## amorphous InGaZnO4 (cooled at 270 K/ps), Zn atom (bonded to 5 O; 3.87 Å from the defect) at interstitial H (charge -1; as a hydroxyl; nearest metals Zn at 2.2 Å, Zn at 2.3 Å, In at 2.5 Å, In at 2.6 Å and In at 2.7 Å)
DFT (r2SCAN) results
remark: not checked against measurements; a learned potential made the glass; metals trap two of the electrons, and in HSE06 such forms are almost never as stable as charge +1; includes a lasting rearrangement of the glass; without the cell's charged background, about 0.2 eV higher per unit of positive charge; with the core hole its sign may differ
Zn 1s binding energy shift in the initial-state approximation, relative to the Zn mean in the pristine film: 0.14 eV
ΔE_B(Zn 1s, initial state) with respect to the same site in the defect-free cell: 0.12 eV

## amorphous indium-zinc oxide (1:3 In:Zn), Zn atom (bonded to 4 O; 3.76 Å from the defect) at an O vacancy holding one H (charge +1; as H on metal; the missing O was bonded to 3 In and 1 Zn; nearest metals Zn at 2.0 Å, In at 2.1 Å, In at 2.2 Å, In at 2.7 Å and Zn at 2.8 Å)
DFT (r2SCAN) results
remark: not checked against measurements; a learned potential made the glass; without the cell's charged background, about 0.2 eV higher per unit of positive charge; with the core hole its sign may differ
Zn 1s binding energy shift in the initial-state approximation, relative to the Zn mean in the pristine film: -0.35 eV
ΔE_B(Zn 1s, initial state) with respect to the same site in the defect-free cell: -0.12 eV

## amorphous oxide with a metal composition of In:Ga:Zn = 1:3:6, Zn atom (bonded to 4 O; 3.11 Å from the defect) at interstitial H (charge -1; as H on metal; nearest metals Zn at 1.6 Å, Zn at 1.6 Å, In at 2.7 Å, Zn at 3.1 Å and Zn at 3.2 Å)
DFT (r2SCAN) results
remark: not checked against measurements; a learned potential made the glass; usually not the lowest form at this charge; includes a lasting rearrangement of the glass; without the cell's charged background, about 0.2 eV higher per unit of positive charge; with the core hole its sign may differ
Zn 1s binding energy shift in the initial-state approximation, relative to the Zn mean in the pristine film: -0.02 eV
ΔE_B(Zn 1s, initial state) with respect to the same site in the defect-free cell: 0.05 eV

## amorphous oxide with a metal composition of In:Ga:Zn = 5:1:6, Zn atom (bonded to 4 O; to 5 O without the defect; 2.31 Å from the defect) at interstitial H (charge -1; as a hydroxyl; nearest metals Zn at 2.3 Å, Zn at 2.4 Å, In at 2.7 Å, In at 2.7 Å and In at 3.1 Å)
DFT (r2SCAN) results
remark: not checked against measurements; a learned potential made the glass; metals trap two of the electrons, and in HSE06 such forms are almost never as stable as charge +1; includes a lasting rearrangement of the glass; without the cell's charged background, about 0.2 eV higher per unit of positive charge; with the core hole its sign may differ
Zn 1s binding energy shift in the initial-state approximation, relative to the Zn mean in the pristine film: -0.19 eV
ΔE_B(Zn 1s, initial state) with respect to the same site in the defect-free cell: -0.10 eV

## amorphous indium-zinc oxide (1:5 In:Zn), Zn atom (bonded to 4 O; 3.60 Å from the defect) at an O vacancy holding one H (charge -1; as H on metal; the missing O was bonded to 4 Zn; nearest metals Zn at 1.8 Å, Zn at 1.9 Å, Zn at 2.2 Å, Zn at 2.8 Å and Zn at 3.4 Å)
DFT (r2SCAN) results
remark: not checked against measurements; a learned potential made the glass; it may ionize in a larger cell; metals trap two of the electrons, and in HSE06 such forms are almost never as stable as charge +1; without the cell's charged background, about 0.2 eV higher per unit of positive charge; with the core hole its sign may differ
Zn 1s binding energy shift in the initial-state approximation, relative to the Zn mean in the pristine film: -0.14 eV
ΔE_B(Zn 1s, initial state) with respect to the same site in the defect-free cell: -0.11 eV

## amorphous In-Ga-Zn oxide (In:Ga:Zn = 2:1:1), Zn atom (bonded to 4 O; 2.68 Å from the defect) at interstitial H (charge -1; as H on metal; nearest metals In at 1.8 Å, Ga at 2.6 Å, Zn at 2.7 Å, Zn at 2.7 Å and In at 2.7 Å)
DFT (r2SCAN) results
remark: not checked against measurements; a learned potential made the glass; usually not the lowest form at this charge; includes a lasting rearrangement of the glass; without the cell's charged background, about 0.2 eV higher per unit of positive charge; with the core hole its sign may differ
Zn 1s binding energy shift in the initial-state approximation, relative to the Zn mean in the pristine film: -0.26 eV
ΔE_B(Zn 1s, initial state) with respect to the same site in the defect-free cell: -0.13 eV

## amorphous oxide with a metal composition of In:Ga:Zn = 2:1:3, Zn atom (bonded to 5 O; 3.56 Å from the defect) at an O vacancy holding one H (charge +1; as H on metal; the missing O was bonded to 2 In and 2 Zn; nearest metals In at 1.9 Å, Zn at 1.9 Å, In at 2.4 Å, Zn at 2.4 Å and Zn at 3.7 Å)
DFT (r2SCAN) results
remark: not checked against measurements; a learned potential made the glass; without the cell's charged background, about 0.2 eV higher per unit of positive charge; with the core hole its sign may differ
Zn 1s binding energy shift in the initial-state approximation, relative to the Zn mean in the pristine film: -0.47 eV
ΔE_B(Zn 1s, initial state) with respect to the same site in the defect-free cell: -0.14 eV

## amorphous gallium-zinc oxide (1:2 Ga:Zn), Zn atom (bonded to 4 O; 3.27 Å from the defect) at interstitial H (charge +1; as a hydroxyl; nearest metals Zn at 2.5 Å, Zn at 2.7 Å, Zn at 2.8 Å, Ga at 2.8 Å and Ga at 3.1 Å)
DFT (r2SCAN) results
remark: not checked against measurements; a learned potential made the glass; includes a lasting rearrangement of the glass; without the cell's charged background, about 0.2 eV higher per unit of positive charge; with the core hole its sign may differ
Zn 1s binding energy shift in the initial-state approximation, relative to the Zn mean in the pristine film: -0.28 eV
ΔE_B(Zn 1s, initial state) with respect to the same site in the defect-free cell: -0.11 eV

## amorphous oxide with a metal composition of In:Ga:Zn = 1:3:2, Zn atom (bonded to 5 O; 2.42 Å from the defect) at interstitial H (charge -1; as a hydroxyl; nearest metals Zn at 2.4 Å, In at 2.7 Å, Ga at 2.7 Å, Zn at 2.7 Å and In at 2.8 Å)
DFT (r2SCAN) results
remark: not checked against measurements; a learned potential made the glass; metals trap two of the electrons, and in HSE06 such forms are almost never as stable as charge +1; includes a lasting rearrangement of the glass; without the cell's charged background, about 0.2 eV higher per unit of positive charge; with the core hole its sign may differ
Zn 1s binding energy shift in the initial-state approximation, relative to the Zn mean in the pristine film: -0.35 eV
ΔE_B(Zn 1s, initial state) with respect to the same site in the defect-free cell: -0.29 eV

## amorphous gallium-zinc oxide (1:1 Ga:Zn), Zn atom (bonded to 4 O; 3.65 Å from the defect) (the lower in shift of 2 such) at an O vacancy holding two H (charge +2; as one H on metal and a hydroxyl; the missing O was bonded to 2 Ga and 2 Zn; nearest metals Ga at 1.8 Å, Zn at 2.6 Å, Zn at 2.9 Å, Ga at 3.0 Å and Zn at 3.1 Å)
DFT (r2SCAN) results
remark: not checked against measurements; a learned potential made the glass; without the cell's charged background, about 0.2 eV higher per unit of positive charge; with the core hole its sign may differ
Zn 1s binding energy shift in the initial-state approximation, relative to the Zn mean in the pristine film: -0.76 eV
ΔE_B(Zn 1s, initial state) with respect to the same site in the defect-free cell: -0.02 eV

## amorphous indium-zinc oxide (1:2 In:Zn), Zn atom (neighbours O at 1.88, 2.00 and 2.01 Å; H at 1.65 Å; nearest metal Zn at 2.70 Å; 1.65 Å from the defect) at interstitial H (charge -1; as H on metal; nearest metals Zn at 1.6 Å, In at 1.9 Å, Zn at 2.7 Å, Zn at 2.8 Å and Zn at 2.8 Å)
DFT (r2SCAN) results
remark: not checked against measurements; a learned potential made the glass; the structure isn't a minimum in HSE06; usually not the lowest form at this charge; without the cell's charged background, about 0.2 eV higher per unit of positive charge; with the core hole its sign may differ
Zn 1s binding energy shift in the initial-state approximation, relative to the Zn mean in the pristine film: 0.61 eV
ΔE_B(Zn 1s, initial state) with respect to the same site in the defect-free cell: 0.81 eV

## amorphous In-Ga-Zn oxide (In:Ga:Zn = 5:1:3), Zn atom (bonded to 3 O and 1 H; to 4 O without the defect; 1.78 Å from the defect) at an O vacancy holding one H (charge -1; as H on metal; the missing O was bonded to 1 Ga and 2 Zn; nearest metals In at 1.6 Å, In at 1.8 Å, Zn at 1.9 Å, Zn at 3.5 Å and In at 3.6 Å)
DFT (r2SCAN) results
remark: not checked against measurements; a learned potential made the glass; it may ionize in a larger cell; metals trap two of the electrons, and in HSE06 such forms are almost never as stable as charge +1; without the cell's charged background, about 0.2 eV higher per unit of positive charge; with the core hole its sign may differ
Zn 1s binding energy shift in the initial-state approximation, relative to the Zn mean in the pristine film: 0.60 eV
ΔE_B(Zn 1s, initial state) with respect to the same site in the defect-free cell: 0.75 eV

## amorphous In-Ga-Zn oxide (In:Ga:Zn = 1:1:4), Zn atom (neighbours O at 1.95, 1.96 and 2.00 Å; H at 1.58 Å; nearest metal Zn at 2.81 Å; 1.58 Å from the defect) at an O vacancy holding one H (charge -1; as H on metal; the missing O was bonded to 4 Zn; nearest metals Zn at 1.5 Å, Zn at 1.7 Å, In at 2.1 Å, Zn at 2.7 Å and Zn at 3.3 Å)
DFT (r2SCAN) results
remark: not checked against measurements; a learned potential made the glass; it may ionize in a larger cell; metals trap two of the electrons, and in HSE06 such forms are almost never as stable as charge +1; without the cell's charged background, about 0.2 eV higher per unit of positive charge; with the core hole its sign may differ
Zn 1s binding energy shift in the initial-state approximation, relative to the Zn mean in the pristine film: 0.31 eV
ΔE_B(Zn 1s, initial state) with respect to the same site in the defect-free cell: 0.46 eV